Calculated properties

Calculations on an In atom (bonded to 5 O; 2.75 Å from the defect) at interstitial H (charge -1; as a hydroxyl; nearest metals Ga at 2.4 Å, In at 2.7 Å, In at 2.8 Å, In at 2.8 Å and In at 3.2 Å) in amorphous oxide of In and Ga in the atomic ratio 2:1 with LAK on r2SCAN geometries (remark: such values missed their lab check, which had only other elements; a learned potential made the glass; it may ionize in a larger cell; metals trap two of the electrons, and in HSE06 such forms are almost never as stable as charge +1) yield a ¹¹⁵In C_Q of 135 MHz. Calculations on an In atom (bonded to 5 O; to 6 O without the defect; 2.64 Å from the defect) at an O vacancy (charge +2; the missing O was bonded to 2 In and 1 Zn; nearest metals Zn at 2.0 Å, In at 2.0 Å, In at 2.6 Å, Ga at 3.1 Å and Ga at 3.2 Å) in a-InGaZnO4 model prepared by cooling at 270 K/ps with LAK on r2SCAN geometries (remark: such values missed their lab check, which had only other elements; a learned potential made the glass) yield a ¹¹⁵In C_Q of 173 MHz.